Computed values

We ran HSE03 on rhombohedral Ga₄AlP₅ (11-20) (R3m, No. 160) (7.7 Å thick film) and found that its ionisation energy is 5.82 eV. When trigonal BaCd₂Sb₂ (11-20) (P-3m1, No. 164) (4.9 Å thick film) is calculated with PBE+D4, the ionisation energy is 4.14 eV.